DFT results

formula; method; result
NiCp(NO) adsorbed on Si-terminated NiSi2(111); rev-vdW-DF2; "d(Ni_ads–Si_surf), shortest 2.19 angstrom; d(N_ads–Si_surf), shortest 1.83 angstrom; d(N_ads–Ni_surf), shortest 2.03 angstrom; d(O_ads–Si_surf), shortest 1.73 angstrom; d_max(Ni-C) within the adsorbate 2.17 angstrom; maximum C–C bond distance in the adsorbate 1.45 angstrom"
Ni(PF3)2* on NiSi(010) (Ni/Si termination, cell with b < a < c); rev-vdW-DF2; "d(Ni_ads–Si_surf), shortest 2.23 angstrom; minimum Ni(ads)-Ni(surf) bond distance 2.47 angstrom; d_max(Ni-P) within the adsorbate 2.13 angstrom; d_max(F-P) within the adsorbate 1.59 angstrom"
Ni(CH3CH(CH2)NCHCHNCH(CH3)CH3) adsorbed on Ni-terminated δ-Ni2Si(100) (axes b < a < c); rev-vdW-DF2; "d(Ni_ads–Si_surf), shortest 2.19 angstrom; minimum Ni(ads)-Ni(surf) bond distance 2.48 angstrom; d(C_ads–Ni_surf), shortest 2.00 angstrom; d(N_ads–Si_surf), shortest 1.88 angstrom; d(N_ads–Ni_surf), shortest 1.94 angstrom; maximum C–C bond distance in the adsorbate 1.53 angstrom"